BaTlNaCl₆ (P312, trigonal) by r2SCAN+rVV10 => Vzz(Ba) -0.87 ×10²¹ V/m², quadrupole asymmetry parameter for barium 0.00, Ba quadrupolar coupling constant CQ (absolute value) 4.97 MHz, highest Ba NQR frequency 2.48 MHz, Vzz(Cl) 13.2 ×10²¹ V/m², quadrupole asymmetry parameter for chlorine 0.25
PbCs₂GeO₄ (Pmmn, orthorhombic) by DFT (r2SCAN) => Vzz(Ge) -7.83 ×10²¹ V/m², quadrupole asymmetry parameter for germanium 0.40, Ge quadrupolar coupling constant CQ (absolute value) 37.1 MHz, highest Ge NQR frequency 6.10 MHz
MnBi₂Se₄ (C2/m, monoclinic) by r2SCAN+rVV10 => Vzz(Bi) 6.71 ×10²¹ V/m², quadrupole asymmetry parameter for bismuth 0.30, Bi quadrupolar coupling constant CQ (absolute value) 68.4 MHz, highest Bi NQR frequency 11.3 MHz, Vzz(Mn) 1.51 ×10²¹ V/m², quadrupole asymmetry parameter for manganese 0.73
RhNiMg₂Sb₂ (Ibam, orthorhombic) by DFT (r2SCAN) => Vzz(Mg) -0.67 ×10²¹ V/m², quadrupole asymmetry parameter for magnesium 0.21, Mg quadrupolar coupling constant CQ (absolute value) 3.24 MHz, highest Mg NQR frequency 0.965 MHz, Vzz(Ni) 2.31 ×10²¹ V/m², quadrupole asymmetry parameter for nickel 0.52